DFT results

Ga$_4$AlP$_4$As [Imm2, No. 44], under biaxial strain of +0.8% in the (010) plane | DFT-HSE06 | calculated lowest direct bandgap 2.110 eV
TiNbMo [Imma, No. 74] | DFT-r2SCAN | average volume per atom 17.7 Å3/atom